Simulation summary

compound & symmetry & system & method & result \\
\hline
orthorhombic CrCuTeO₆ & Pnn2 & - & r²SCAN+U & largest site-resolved magnetic moment 2.28 μ_B; μ0M 0.13 T; absolute value of the spin polarization at EF 100 %; E(lowest non-FM order) − E(FM) -88 meV per magnetic atom \\
LiMg8Au6 & R-3 & (10-10) surface & r2SCAN & E_vac − EF 3.76 eV \\
ZrNbBe2 & Amm2 & - & r2SCAN & mean atomic volume 14.8 Å3/atom \\
trigonal Ni₂Co₇ & P-31m & - & phonons alone in PBEsol, with the spins held in order, at 300 K & electronic mean free path ℓ (300 K, phonon scattering only) 68.2 nm; phonon-limited electrical resistivity at 300 K 2.14 μΩ·cm \\
rhombohedral Ti₄C₃O & R-3m & - & isotropic Eliashberg theory in r²SCAN & isotropic Eliashberg Tc 6.6 K \\
orthorhombic SnZrTe₄ & Cmc2₁ & - & r²SCAN+rVV10 & phonon thermal conductivity κph in the direction where it is highest, from the Boltzmann equation with r2SCAN at 300 K 5.93 W/(m·K) \\
monoclinic Bi₂₃Sr₇O₄₀ & C2/m & - & r²SCAN+rVV10, with independent particles & k_film(365 nm) 0.46; film n at 365 nm 2.61 \\
Mg2CdO3 & P-3m1 & gap: HSE06, wavelength: 589, thickness: 500 & r²SCAN with independent particles and HSE06's gap, at 589 nm & refractive index n at 589 nm (below the direct band gap) 1.917; birefringence at 589 nm (if below the direct band gap) 0.065 \\